Computed values

We ran rev-vdW-DF2 on the reaction CH3CH2OH* + F* → CH3CH2O* + HF* on Mo(110) and found that its oxygen-hydrogen distance in the activated complex (bond being broken) is 1.83 Å, its dTS(H-F), forming bond is 0.97 Å, its abs(ν_imag) at the TS, rigid slab is 196 cm⁻¹, its net Bader charge of the adsorbate at the transition state is -0.72 e and its ZPE correction to Ea,fwd is -0.06 eV.